DFT-PBEsol gives Pb2S2SeSn (space group Imm2) ((001) plane strained biaxially by -3%) a volume of 25 Å³ per atom.
HSE06@PBE predicts that Au3AsS3 (space group R3c) has a computed smallest direct gap of 2.214 eV.